Calculated properties

When a suspended (100)-oriented film, 1.73 nm in thickness, of iridium (Ir) [Fm-3m, #225] (at 300 K, for charge transport in the [001] direction in a slab of 9 atomic planes) is calculated with r2SCAN (remark: not checked against measurements), the ballistic conductance per width G/W at -0.2 eV relative to the Fermi level is 36.9 G₀/nm, the ballistic conductance per width G/W at -0.1 eV relative to the Fermi level is 35.4 G₀/nm, the ballistic conductance per width G/W at +0.1 eV relative to the Fermi level is 39.6 G₀/nm and the ballistic conductance per width G/W at +0.2 eV relative to the Fermi level is 40.3 G₀/nm.
When a suspended (0001)-oriented film, 2.39 nm in thickness, of molybdenum phosphide (MoP) [P-6m2, #187] (15-atomic-layer slab, Mo termination on both surfaces, 300 K, current ∥ [1-100]) is calculated with PBEsol + non-self-consistent spin-orbit coupling on rescaled r2SCAN geometries (remark: not checked against measurements), the ballistic conductance per unit width is 19.4 G₀/nm, the Sharvin conductance per unit area is 0.635 ×10¹⁵ S/m², the ballistic conductance per unit area relative to bulk is 1.03 and the CRTA conductivity divided by the bulk value at identical τ is 0.667.
When a suspended (100)-oriented film, 1.95 nm in thickness, of IrAl [Pm-3m, #221] (13-atomic-layer slab, Al termination on both surfaces, 300 K, current ∥ [011]) is calculated with RPBE on rescaled r2SCAN geometries (remark: not checked against measurements; the relaxation wasn't fully converged), the ballistic conductance per unit width is 9.92 G₀/nm, the Sharvin conductance per unit area is 0.390 ×10¹⁵ S/m², the ballistic conductance per unit area relative to bulk is 1.21, the CRTA conductivity divided by the bulk value at identical τ is 0.993 and the majority-spin ballistic conductance fraction G_maj/(G_maj + G_min) is 59 %.
We ran r2SCAN on a free-standing 1.9 nm thick (110) film of RuAl [Pm-3m] (9 atomic layers, with 7.9 H atoms/nm² adsorbed in an ordered layer on the top face, 300 K, current along [1-10]) (remark: not checked against measurements; a slightly lower magnetic state may exist) and found that its ballistic conductance per unit width is 21.3 G₀/nm, its Sharvin conductance per unit area is 0.869 ×10¹⁵ S/m², its ballistic conductance per unit area relative to bulk is 0.638 and its CRTA conductivity divided by the bulk value at identical τ is 0.528.